First-principles data

[DFT-r2SCAN] ZrNb3Mn6Fe2 (P3m1), (10-11) surface: surface energy per unit area = 2.4 J/m2
[derived from diffusion Monte Carlo on cohesion (with LDA's fixed nodes) and from the RPA on formation and cohesion (on r2SCAN's orbitals)] BaSO4 (P4/nmm): RPA underestimate of E_coh = 0.31 eV atom⁻¹
[r2SCAN+rVV10] Na2TeI6 (P-31c): bulk modulus B_0 = 12 GPa
[r2SCAN+rVV10] CoIr2S5 (P63/mmc) (remark: the magnetic order is undecided): net spin moment = 0.1 Bohr magnetons per atom
[DFT-r2SCAN] HfNi2N (P2_1/c) (remark: the magnetic order is undecided): largest local moment = 0.81 Bohr magnetons, spontaneous magnetization = 0.26 T, spin polarization ratio at the Fermi energy (absolute value) = 59 %, FM stabilisation energy against the most favourable competing order = 0.0 meV per magnetic atom
[r2SCAN+U] Ba2Fe3O6(O2) (C2), (111) surface (remark: perhaps lowered by a distortion): surface energy per unit area = 0.7 J/m2
[r2SCAN+U] CoGa2O5 (P-1): enthalpy of formation = -1.7 eV atom⁻¹
[DFT-r2SCAN] CaNiMn4N4 (P2_1/m): average volume per atom = 12 Å^3/atom
[DFT-r2SCAN] Nb2SiO5 (P6_3/mmc): enthalpy of formation = -2.4 eV atom⁻¹
[r2SCAN+rVV10] ZnSn3Sb2 (Pmma): enthalpy of formation = 0.0 eV atom⁻¹
[r2SCAN+U] TiRuO4 (I4_1/a): theoretical density = 5.58 g/cm^3, signed distance to the hull of all other phases (positive above) = 42 meV/atom
[r2SCAN+rVV10] Zn3NiS5 (P2_1): average volume per atom = 18 Å^3/atom
[r2SCAN+U] Ca4NiO5 (Pmn2_1): average volume per atom = 13 Å^3/atom
[DFT-r2SCAN] SrAuAs (P6_3/mmc): net spin moment = 0.0 Bohr magnetons per atom
[DFT-r2SCAN] Nb2Fe3Ru (P6_3/mmc): average volume per atom = 14 Å^3/atom
[DFT-r2SCAN] Ca3Y2Sb4 (Cc): average volume per atom = 30 Å^3/atom